First-principles data

Q: What does r2SCAN-D4/SMD//B3LYP-D4 give for the aqueous cleavage of the Si-As bond of SiH2(OH)-AsH2 (a cluster model of arsenic-doped silicon) by OH⁻ with N(CH3)4⁺ (microsolvated by 3 additional H2O, c(preassociated etchant) = 1 mol/L, associative path) (remark: this method missed its lab check; the change with temperature is unreliable)?
A: The log10 k (Eyring, per bond, k in s⁻¹, 80 °C, 1 M preassociated etchant) is 4.3.

Task: estimate the r2SCAN-D4/SMD//B3LYP-D4 result for the aqueous-phase Si–N bond cleavage of Si(OSiH₃)₃–NHSiH₃ (silicon oxynitride cluster) by F⁻ in the presence of NH₄⁺ (microsolvated by 3 additional H2O, c(preassociated etchant) = 1 mol/L, associative path) (remark: this method missed its lab check; the change with temperature is unreliable; ωB97M-V's Si-N barriers are far below those from measured etch rates).
Answer: log10 k (Eyring, per bond, k in s⁻¹, 80 °C, 1 M preassociated etchant) 4.1

Task: estimate the ωB97M-V/C-PCM//B3LYP-D4 result for the Si-O bond-cleavage reaction of Si((CH₂)₃NH₂)(OH)₂-OSiH₃ with H₃PO₄ in aqueous medium (cluster model of low-k film or silane monolayer) (associative pathway, 3 additional explicit waters, etchant concentration 1 mol/L) (remark: this method missed its lab check; the change with temperature is unreliable).
Answer: per-bond log10 TST rate (rate in s⁻¹) for 1 M etchant at T = 80 °C 5.0 and per-bond log10 TST rate (rate in s⁻¹) for 1 M etchant at T = 160 °C 5.7

Q: What does r2SCAN-D4/SMD//B3LYP-D4 give for the aqueous cleavage of the Si-O bond of Si(OH)3-OSi(NH2)3 (a cluster model of silicon oxynitride) by water (helped by H3PO4) (3 further explicit waters, etchant at 1 mol/L, associative path) (remark: this method missed its lab check; the change with temperature is unreliable)?
A: The per-bond log10 TST rate (rate in s⁻¹) for 1 M etchant at T = 80 °C is 0.1 and the per-bond log10 TST rate (rate in s⁻¹) for 1 M etchant at T = 160 °C is 2.4.

Task: estimate the ωB97M-V/C-PCM//B3LYP-D4 result for the Si-N cleavage reaction in the SiN_x wet etch by aqueous H₃PO₄ (model cluster SiF₃-N(SiH₃)₂) (1 M etchant, no further explicit water, associative path) (remark: this method missed its lab check; the change with temperature is unreliable; ωB97M-V's Si-N barriers are far below those from measured etch rates).
Answer: per-bond log10 TST rate (rate in s⁻¹) for 1 M etchant at T = 80 °C 4.8 and per-bond log10 TST rate (rate in s⁻¹) for 1 M etchant at T = 160 °C 4.6

Task: estimate the LC-ωPBE-D3(BJ)/SMD//B3LYP-D4 result for HF-induced splitting of Ti(OH)₃-OTi(OH)₃ (TiO₂ model cluster) at its Ti–O bond under aqueous conditions (1 extra explicit water, etchant concentration 1 mol dm⁻³, route on which the metal binds the new group first) (remark: this method missed its lab check; the change with temperature is unreliable; the metal has fewer neighbors than in many solids, so may react far more easily than its film; the metal may hold too few waters; ωB97M-V's barriers on metals are below measured ones; forms with a further bridge, which can be much lower, were left out).
Answer: per-bond log10 TST rate (rate in s⁻¹) for 1 M etchant at T = 80 °C 5.2

Task: estimate the ωB97M-V/C-PCM//B3LYP-D4 result for the attack of two HF molecules in water that cleaves the Si–O bond of Si(OSiH₃)₂(OH)-OH (a molecular model of SiO₂) (microsolvated by 3 additional H2O, c(preassociated etchant) = 1 mol/L, associative path) (remark: this method missed its lab check; the change with temperature is unreliable).
Answer: log10 k (Eyring, per bond, k in s⁻¹, 80 °C, 1 M preassociated etchant) 0.7

Task: estimate the r2SCAN-D4/SMD//B3LYP-D4 result for the oxidative attack of Br₂ on the In–Sb bond of the InCl₂(H₂O)–SbH₂ cluster model of InSb in water (multistep oxidation in 1 M etchant with 3 extra explicit solvent waters) (remark: this method missed its lab check; the change with temperature is unreliable; rough, as its top isn't a saddle; the metal has fewer neighbors than in many solids, so may react far more easily than its film; the metal may hold too few waters; ωB97M-V's barriers on metals are below measured ones).
Answer: per-bond log10 TST rate (rate in s⁻¹) for 1 M etchant at T = 80 °C 8.0

Q: What does ωB97M-V/C-PCM//B3LYP-D4 give for the wet-etch step in which aqueous HF₂⁻ with NH₄⁺ cleaves the Ge-Ge bond of Ge(OH)₃-GeH₃ (cluster model of Ge) (microsolvated by 3 additional H2O, c(preassociated etchant) = 1 mol/L, associative path) (remark: this method missed its lab check; the change with temperature is unreliable; ωB97M-V's barriers for Ge and SiGe are far above those from measured etch rates)?
A: The log10 k (Eyring, per bond, k in s⁻¹, 80 °C, 1 M preassociated etchant) is -9.3.

Q: What does PBE0-D3(BJ)/SMD//B3LYP-D4 give for the reaction of the HF₂⁻ anion with Si(OH)₃–N(CH₃)SiH₃ (model compound for SiCN) that cleaves the Si–N linkage in water (associative pathway, 3 additional explicit waters, etchant concentration 1 mol/L) (remark: this method missed its lab check; the change with temperature is unreliable; ωB97M-V's Si-N barriers are far below those from measured etch rates)?
A: The per-bond log10 TST rate (rate in s⁻¹) for 1 M etchant at T = 80 °C is 2.6.

Task: estimate the ωB97M-V/C-PCM//B3LYP-D4 result for the aqueous cleavage of the Si-N bond of Si(OPO(OH)2)(OH)2-NHSiH3 (a cluster model of nitride in phosphoric acid) by HF2⁻ with NH4⁺ (microsolvated by 3 additional H2O, c(preassociated etchant) = 1 mol/L, associative path) (remark: this method missed its lab check; the change with temperature is unreliable; ωB97M-V's Si-N barriers are far below those from measured etch rates).
Answer: log10 k (Eyring, per bond, k in s⁻¹, 80 °C, 1 M preassociated etchant) 6.6

Q: What does LC-ωPBE-D3(BJ)/SMD//B3LYP-D4 give for the aqueous oxidation of the Si-H bond of Si-H at a corner of a ten-atom cage cut from silicon and capped with H, as on a (111) face (a cluster model of silicon) by H2O2 with NH3 (3 further explicit waters, etchant at 1 mol/L, its parts already together, multistep oxidation) (remark: this method missed its lab check; the change with temperature is unreliable)?
A: The log10 k (Eyring, per bond, k in s⁻¹, 80 °C, 1 M preassociated etchant) is -9.8.

Q: What does LC-ωPBE-D3(BJ)/SMD//B3LYP-D4 give for the reaction of the HF₂⁻ anion with Ti(OH)₃–OTi(OH)₃ (model compound for TiO₂) that cleaves the Ti–O linkage in water (no additional explicit H2O molecules, 1 mol/L etchant, path in which the incoming group first binds to the metal) (remark: this method missed its lab check; the change with temperature is unreliable; the metal has fewer neighbors than in many solids, so may react far more easily than its film; the metal may hold too few waters; with so few waters the barrier may be far off; ωB97M-V's barriers on metals are below measured ones; forms with a further bridge, which can be much lower, were left out)?
A: The per-bond log10 TST rate (rate in s⁻¹) for 1 M etchant at T = 80 °C is 6.2.

Task: estimate the ωB97M-V/C-PCM//B3LYP-D4 result for silicon–oxygen bond rupture by HF₂⁻ together with NH₄⁺ in water for the Si(OSiH₃)₂(CH₃)–OSiH₃ cluster representing a low-k organosilicate (microsolvated by 3 additional H2O, c(preassociated etchant) = 1 mol/L, associative path) (remark: this method missed its lab check).
Answer: log10 k (Eyring, per bond, k in s⁻¹, 25 °C, 1 M preassociated etchant) 1.1

Q: What does PBE0-D3(BJ)/SMD//B3LYP-D4 give for the aqueous cleavage of the Si-N bond of the silicon-rich nitride cluster model Si(SiH₃)₂(NH₂)-NHSiH₃ by H₃PO₄ (associative pathway, 3 additional explicit waters, etchant concentration 1 mol/L) (remark: this method missed its lab check; the change with temperature is unreliable; rough, as its top isn't a saddle; ωB97M-V's Si-N barriers are far below those from measured etch rates)?
A: The per-bond log10 TST rate (rate in s⁻¹) for 1 M etchant at T = 80 °C is 8.8 and the per-bond log10 TST rate (rate in s⁻¹) for 1 M etchant at T = 160 °C is 7.8.

Q: What does LC-ωPBE-D3(BJ)/SMD//B3LYP-D4 give for Hf–N bond cleavage in HfF₃-NHHf(OH)₃ (a cluster model of an oxidized hafnium nitride surface) by H₃PO₄ in aqueous solution (3 extra explicit H2O, [etchant] = 1 M, incoming ligand coordinates to the metal first) (remark: this method missed its lab check; the change with temperature is unreliable; the metal has fewer neighbors than in many solids, so may react far more easily than its film; the metal may hold too few waters; ωB97M-V's barriers on metals are below measured ones; forms with a further bridge, which can be much lower, were left out)?
A: The per-bond log10 TST rate (rate in s⁻¹) for 1 M etchant at T = 80 °C is 2.2 and the per-bond log10 TST rate (rate in s⁻¹) for 1 M etchant at T = 160 °C is 4.2.

Q: What does ωB97M-V/C-PCM//B3LYP-D4 give for aqueous Si-O scission with the HF/H₃O⁺ pair as the etchant (SiH(GeH₃)₂-OH cluster for SiGe) (microsolvated by 3 additional H2O, c(preassociated etchant) = 1 mol/L, associative path) (remark: this method missed its lab check; the change with temperature is unreliable)?
A: The log10 k (Eyring, per bond, k in s⁻¹, 80 °C, 1 M preassociated etchant) is 4.4.

Q: What does PBE0-D3(BJ)/SMD//B3LYP-D4 give for the H₃PO₄-promoted aqueous-phase hydrolysis of the Si-O linkage in the Si(OSiH₃)₂Cl-OSiH₃ cluster representing SiO₂ (associative pathway, 3 additional explicit waters, etchant concentration 1 mol/L) (remark: this method missed its lab check; the change with temperature is unreliable; a structure keeps a stray imaginary mode)?
A: The per-bond log10 TST rate (rate in s⁻¹) for 1 M etchant at T = 80 °C is 1.3 and the per-bond log10 TST rate (rate in s⁻¹) for 1 M etchant at T = 160 °C is 1.4.

Task: estimate the DLPNO-CCSD(T)/CBS//B3LYP-D4 plus ωB97M-V/SMD solvation result for the aqueous cleavage of the Ge-Si bond of GeH2(SiH3)-SiH3 (a cluster model of SiGe) by water (no further explicit waters, etchant at 1 mol/L, direct path with no adduct) (remark: this method missed its lab check; the change with temperature is unreliable; ωB97M-V's barriers for Ge and SiGe are far above those from measured etch rates).
Answer: log10 of the per-bond transition state theory rate in s⁻¹ at 80 °C in pure H2O -21.8 and log10 of the per-bond transition state theory rate in s⁻¹ at 160 °C in pure H2O -16.1

Q: What does LC-ωPBE-D3(BJ)/SMD//B3LYP-D4 give for the wet-etch step in which OH⁻, with N(CH₃)₄⁺ present, breaks the Si-Si bond of SiH₂-Si on an edge of a ten-atom silicon cluster terminated by H (cluster model of the (100) Si face), in aqueous solution (microsolvated by 3 additional H2O, c(preassociated etchant) = 1 mol/L, associative path) (remark: this method missed its lab check; the change with temperature is unreliable)?
A: The log10 k (Eyring, per bond, k in s⁻¹, 80 °C, 1 M preassociated etchant) is 2.9.

Task: estimate the r2SCAN-D4/SMD//B3LYP-D4 result for the aqueous cleavage of the Ta-N bond of TaO(OH)2-NHTaO(OH)2 (a cluster model of the oxidised surface of a nitride of Ta) by water (3 further explicit waters, in pure water, hydrolysis) (remark: this method missed its lab check; the change with temperature is unreliable; the metal has fewer neighbors than in many solids, so may react far more easily than its film; the metal may hold too few waters; ωB97M-V's barriers on metals are below measured ones; forms with a further bridge, which can be much lower, were left out).
Answer: log10 of the per-bond transition state theory rate in s⁻¹ at 80 °C in pure H2O 6.3

Task: estimate the r2SCAN-D4/SMD//B3LYP-D4 result for the aqueous cleavage of the Ge-O bond of Ge(GeH3)2(OH)-OGeH3 (a cluster model of germanium's native oxide) by HCl (3 further explicit waters, etchant at 1 mol/L, its parts already together, associative path) (remark: this method missed its lab check; the change with temperature is unreliable).
Answer: log10 k (Eyring, per bond, k in s⁻¹, 80 °C, 1 M preassociated etchant) 8.3

Q: What does PBE0-D3(BJ)/SMD//B3LYP-D4 give for the reaction of the OH⁻ anion with GaCl₂(H₂O)–AsH₂ (model compound for GaAs) that cleaves the Ga–As linkage in water (reactants plus 3 explicit H2O, etchant conc. 1 M, hydrolysis route) (remark: this method missed its lab check; the change with temperature is unreliable; the metal has fewer neighbors than in many solids, so may react far more easily than its film; the metal may hold too few waters; ωB97M-V's barriers on metals are below measured ones)?
A: The per-bond log10 TST rate (rate in s⁻¹) for 1 M etchant at T = 80 °C is -3.0.

Q: What does LC-ωPBE-D3(BJ)/SMD//B3LYP-D4 give for Si–O bond cleavage in the tin silicate cluster model SiF₃–OSn(OH)₃ by F⁻ in aqueous solution (associative pathway, 3 additional explicit waters, etchant concentration 1 mol/L) (remark: this method missed its lab check; the change with temperature is unreliable; the metal has fewer neighbors than in many solids, so may react far more easily than its film; the metal may hold too few waters; forms with a further bridge, which can be much lower, were left out)?
A: The per-bond log10 TST rate (rate in s⁻¹) for 1 M etchant at T = 80 °C is 7.6.